| crystal | space group | case | functional | remark | zero-field splitting D (spin-spin part only) [MHz] | size of the zero-field splitting E (spin-spin part only) [MHz] |
|---|---|---|---|---|---|---|
| 4H-SiC | P63mc | vacancy of Si, 4H polytype, charge -1, spin 3/2, on the hexagonal site of Si, about C3v symmetry | PBEsol on HSE06 geometries | such values missed their lab check; not corrected for spin contamination; values under 150 MHz may be the supercell's | 25 | 0.00 |